Si3TaTi2(100) surface (P2/m, no. 10), 5.6 Å film by r²SCAN => density of states within about 0.2 eV of the Fermi energy 0.764 states/eV per atom
Fe4MnNi2Pt(010) surface (Cm, no. 8), 6.8 Å film by PET-OMat-S (machine-learned potential) => surface energy per unit area 2.13 J m-2
MgO4Ru(001) surface (P21/c, no. 14), 10.0 Å film by r²SCAN => electron work function 5.57 eV
Ag3Al2Ga(010) surface (Pmmn, no. 59), 8.7 Å film by GGA-PBEsol => electron work function 4.29 eV
BaHfP2 (R-3m, no. 166) by r²SCAN-L => density of states within about 0.4 eV of the Fermi energy 0.162 states/eV per atom
CaO4Ti2 (Cmcm, no. 63), rhenium incorporated on the titanium sublattice, 1 in 12 by HSE06 => density of states within about 0.4 eV of the Fermi energy 0.122 states/eV per atom
KP3Zn4(11-20) surface (R-3m, no. 166), 8.0 Å film by r²SCAN => surface energy per unit area 0.54 J m-2
La2Ir2RuNi (C2/m) by GGA-PBEsol => atomic volume 17.8 Å^3/atom
CrN5Nb2Ta2(110) surface (I4mm, no. 107), 6.5 Å film by r²SCAN (remark: not the ground state; doubtful: the cell's symmetry or starting geometry may have kept it from a lower structure) => surface energy per unit area 1.49 J m-2
NiRu3Y4(100) surface (I4/mmm, no. 139), 9.5 Å film by GGA-PBEsol => density of states within about 0.2 eV of the Fermi energy 0.869 states/eV per atom
Ge2Hf2NbTa(100) surface (Immm, no. 71), 3.8 Å film by PET-MAD-S 1.6 (machine-learned potential) => surface energy per unit area 2.31 J m-2
AgPd3Zn (C2/m, no. 12), neutral silver-on-zinc antisite defect, 30-atom cell, from the pure elements by SevenNet-l3i5 (machine-learned potential) => defect formation energy 1.41 eV
MgTaRh2 (I4/mmm) by vdW-DF3-opt2 => density of states within about 0.2 eV of the Fermi energy 0.392 states/eV per atom, Fermi velocity averaged over the Fermi surface 5.095 10⁵ m/s
Ir4Ni4Pd (I4/mmm, no. 139) by PET-OMat-S (machine-learned potential) => atomic volume 13.1 Å^3/atom
AlMn2 (I4/mmm, no. 139), rhenium incorporated on the manganese sublattice, 1 in 18 by GGA-PBEsol => substitution energy E_sub 0.33 eV
Pd7Pt3 (C2/m, no. 12) by GGA-PBEsol => density of states within about 0.2 eV of the Fermi energy 1.880 states/eV per atom, arithmetic mean of the Voigt and Reuss shear moduli 60.11 GPa, Young's modulus (Voigt–Reuss–Hill average) 165.9 GPa, Voigt-Reuss-Hill Poisson ratio ν_VRH 0.380, longitudinal sound speed in the polycrystalline material 4.540 km/s, speed of sound (shear waves, polycrystal) 1.997 km/s
GeS3Sn (P21/c, no. 14), atomically thin sheet, 2 layers by r²SCAN+rVV10 => CBM depth below vacuum 3.81 eV
CdFrP(101) surface (P4/nmm, no. 129), 8.0 Å film by N12-SX => computed VBM–CBM gap 0.72 eV
ZnN6 (C2) by PET-OMat-S (machine-learned potential) => bulk modulus B0 16 GPa
Fr5Br2I3 (C2/m) by r²SCAN+D3(BJ)-ATM => computed minimum vertical band gap 4.075 eV
Hf2Cr3Si (P63/mmc), Ge substituting for Si, 25% Ge by HSE06 => density of states within about 0.4 eV of the Fermi energy 0.639 states/eV per atom
In3La4(10-10) surface (R-3, no. 148), 8.4 Å film by HSEsol => electron work function 3.17 eV
FeTa2V(110) surface (P4/mmm, no. 123), 4.3 Å film by HSE06 => density of states within about 0.2 eV of the Fermi energy 0.503 states/eV per atom, spin polarisation near the Fermi level -27.14 %, largest single-site spin moment (m_max) 2.297 μ_B
Hf2SSe5Ta, neutral vacant hafnium site (next to 2 S and 4 Se) in a sheet, 27-atom cell by HSE06 (remark: doubtful) => density of states within about 0.4 eV of the Fermi energy 0.193 states/eV per atom
Al2MoO9Sr3 (P-3m1, no. 164), neutral vacant strontium site (site 2 of 2), 45-atom cell by LDA => net spin magnetization integrated over the cell 1.998 μ_B, largest single-site spin moment (m_max) 0.277 μ_B
beta-Ge2Mo, scandium incorporated on the germanium sublattice, 1 in 18 by r²SCAN+SOC => density of states within about 0.4 eV of the Fermi energy 0.280 states/eV per atom
ordered Zr0.75Ti0.25Rh(110) surface (P4/mmm, no. 123), 6.6 Å film by r²SCAN => mean nearest-neighbor separation 2.699 Å, separation of the film's two opposite outermost atomic planes 4.774 Å, min. internuclear distance 2.541 Å
Nb4B2SnAs (P-6m2) by TM => density of states within about 0.2 eV of the Fermi energy 0.398 states/eV per atom
Mg2RhZr(110) surface (P4mm, no. 99), 6.9 Å film by HSE06 => density of states within about 0.2 eV of the Fermi energy 0.447 states/eV per atom
AlB2 (P6/mmm), (11-20) surface, 4.5 Å film by GGA-PBEsol => computed VBM–CBM gap 0.00 eV
ScRh2Sn (P4/mmm) by PBEsol+DMFT (remark: doubtful: the result may owe much to the strain of another method's geometry) => QP mass enhancement 1.063
HLaO(11-20) surface (R-3m, no. 166), 10.0 Å film by HISS => computed minimum vertical band gap 4.181 eV